Simulation summary

TASK on r2SCAN geometries run on Ga-site-doped GaN (P63mc, [Hf]/([Hf]+[Ga]) = 6.25%, N_Hf = 2.7×10²¹ cm⁻³), periodic charge-neutral doping, pristine r2SCAN lattice constants, SOC not included (remark: not checked against measurements) finished: average energy of the lowest Hf d-like level in the conduction band referenced to the VBM = 5.04 eV, E_d,min − E_V for the lowest Hf d level in the conduction band = 4.82 eV, upper edge of the lowest Hf d-derived band in the conduction band, above the VBM = 5.39 eV, occupation of the lowest Hf d level in the conduction band = 0.0 %, Hf weight of the lowest Hf d level in the conduction band = 54 %